{"formula": "CH adlayer on the Ru(10-15) surface", "case": "in-plane cell area 1.35 nm²", "xc": "optB88-vdW//rev-vdW-DF2", "adsorbate formation energy averaged over the layer, 13.3 nm⁻², with chemical potentials set by CH4(g) and H2(g) [eV]": 0.98, "adsorbate formation energy averaged over the layer, 14.8 nm⁻², with chemical potentials set by CH4(g) and H2(g) [eV]": 1.14}